Calculated properties

## Ti4IrPd (P4/mmm)
DFT-r2SCAN results
remark: metallic, and in good metals electrons carry most of the heat
B/G: 2.21
longitudinal wave speed c_L: 5.59 km/s
sound velocity v_T (shear mode): 2.97 km/s
Debye-averaged speed of sound: 3.32 km/s
Debye temperature: 395 K
κ_ph,min: 1.0 W/(m·K)

## RbAgHg2Br6 (C2/c)
r²SCAN+rVV10 results
formation energy relative to the convex hull: 78 meV per atom
cohesive energy (E_coh): 2.19 eV atom⁻¹
crystal density: 5.18 g/cc
SOC-corrected formation energy: -0.747 eV atom⁻¹

## Sr3SbSe4 (I4/mmm)
r²SCAN+rVV10 results
Fermi-level DOS including spin-orbit effects: 0.11 per eV per atom

## HfIn₂ (Pnma)
DFT-r2SCAN results
Hf-site V_zz: 6.93 ×10²¹ V/m²
(V_xx − V_yy)/V_zz at the Hf site: 0.85
modulus of the hafnium nuclear quadrupole coupling e²Qq/h: 565 MHz
position of the highest-frequency peak in the hafnium NQR spectrum: 112 MHz

## SrMgAg₄Sn₂ (R3̄m)
DFT-r2SCAN results
abs. cross section per particle volume (small sphere in water, 400–700 nm): 14 μm²/μm³
abs. cross section per particle volume (small sphere in water, 700–1350 nm): 5.2 μm²/μm³

## Cs₂Sn₂ICl₅ (Amm2)
r²SCAN with spin–orbit coupling results
valence-band spin splitting Δ_v: 22 meV
linear-in-k valence-band spin-splitting parameter: 0.99 eV Å
spin-orbit-induced spin splitting in the conduction band: 85 meV
CB spin-splitting coefficient α: 1.7 eV Å

## EuNi₂GeSi (I4mm)
DFT-r2SCAN results
formation energy: -0.64 eV atom⁻¹

## Tl₂ZrI₈ (C2/m)
r²SCAN+rVV10 results
atomic volume: 42.6 Å³ per atom

## Ga2Al2GeO8 (C2/m)
DFT-r2SCAN results
K_0: 181 GPa

## ScCuAg (P4/mmm)
DFT-r2SCAN results
real part of the dielectric function at 633 nm: 5.2
ε_2 at 633 nm: 16

## TaRu₅ (P6̄2m)
DFT-r2SCAN results
reflectance at 450 nm: 66 %
reflectance at 550 nm: 69 %
reflectance at 633 nm: 71 %
reflectance at 650 nm: 70 %

## Nb₅GaSi₂ (I4/mcm)
DFT-r2SCAN results
DOS at E_F: 0.64 per eV per atom